DFT results

formula	system	theory	remark	result
RuCl(CO)* dissociation to Ru(CO)* + Cl* at the (0001) surface of ruthenium	-	harmonic transition-state theory on RPBE//rev-vdW-DF2	-	log10 of the rate constant of the forward reaction in s⁻¹ at 200 °C 8.2; log10 of the rate constant of the forward reaction in s⁻¹ at 300 °C 8.9; log10 of the rate constant of the forward reaction in s⁻¹ at 400 °C 9.4; log10(k_rev/s⁻¹) at 300 °C, per site at unit coverages 10.8
surface reaction CH3C(O)CC(CH3)O* + O* ⟶ CH3C(O)CC(CH2)O* + OH* on the Mo(110) slab	-	harmonic transition-state theory on rev-vdW-DF2	this method missed its lab check on barriers	lg(k_f/s⁻¹) at 200 °C, site-normalised, unit coverages -1.7; lg(k_f/s⁻¹) at 300 °C, site-normalised, unit coverages 0.6; lg(k_f/s⁻¹) at 400 °C, site-normalised, unit coverages 2.3; log10(k_rev/s⁻¹) at 300 °C, per site at unit coverages 9.1
bond-breaking step that turns adsorbed Rh(C2H5)(PF3)2 into adsorbed Rh(C2H4)(PF3)2 plus hydrogen adatom on Al/Rh-terminated RhAl(110)	-	harmonic transition-state theory on RPBE//rev-vdW-DF2	-	log10 of the rate constant of the forward reaction in s⁻¹ at 200 °C 4.5; log10 of the rate constant of the forward reaction in s⁻¹ at 300 °C 5.9; log10 of the rate constant of the forward reaction in s⁻¹ at 400 °C 7.0; log10(k_rev/s⁻¹) at 300 °C, per site at unit coverages 2.6
reaction RhCp(CO)2* + O* → Rh(CO)2* + cyclo[CH(O)CHCHCHCH]* on Rh(111) precovered with 10.2 O per nm²	1.57 nm² cell	harmonic transition-state theory on RPBE//rev-vdW-DF2	the barrier may be far too high, as the path may not begin at the reactant's lowest pose; the layer rearranges into a higher form than its reference, and a lower one may exist; the barrier may be too low, as DFT didn't follow the whole path; only an estimate, as no saddle converged; may be too fast, as any rise to the separated fragments isn't counted	lg(k_f/s⁻¹) at 200 °C, site-normalised, unit coverages -14.8; lg(k_f/s⁻¹) at 300 °C, site-normalised, unit coverages -9.7; lg(k_f/s⁻¹) at 400 °C, site-normalised, unit coverages -6.2